Computed values

Si-H-terminated α-cristobalite SiO<sub>2</sub>(101) (4.9 groups/nm²), reaction Ru(tmm)(CO)3 → Ru(tmm)(CO)2* + CO (Ru(tmm)(CO)3 = tricarbonyl(trimethylenemethane)ruthenium), 1.63 nm² surface unit cell by rev-vdW-DF2//r2SCAN+rVV10 (remark: r2SCAN+rVV10 missed its lab check on barriers; a higher saddle may lie on the way) -> activation barrier (from the adsorbed state) 1.90 eV, transition-state energy (relative to the separated reactants) 1.54 eV
Cl-terminated Si(100)-(2×1) (one Cl per dimer atom), etch step (*Ge)2(*GeCl)SiCl + HCl(g) → (*Ge)(*GeCl)SiCl2 + *GeH (HCl breaking the Si-Ge back bond; Ge in place of three of the site's Si neighbours), 1.18 nm² supercell by r2SCAN+rVV10 (remark: this method missed its lab check on barriers; a higher saddle may lie on the way) -> activation barrier (from the adsorbed state) 1.75 eV, transition-state energy (relative to the separated reactants) 1.56 eV, reverse barrier 1.34 eV, overall barrier (largest rise from any state to a later one) 1.75 eV